First-principles data

Formula & Case & Method & Remark & log₁₀ of the equilibrium fractional surface coverage of the undissociated molecule at 400 °C, reactions excluded \\
\hline
bare TiN(100) & MoO2Cl2 adsorbed on a full inhibitor layer of butanoic acid (bound by nPrCOOH → C4H7O2* + ½ H2; 5.6 per nm²), less one molecule per cell,, 1.78 nm² cell, gas at 10 Pa & transition-state theory on optB88-vdW//r²SCAN+rVV10 & not checked against measurements; it binds more strongly between the inhibitors; the adsorbed precursor is ionized, so this holds only at about one per cell; with estimated vibrations & -7.2 \\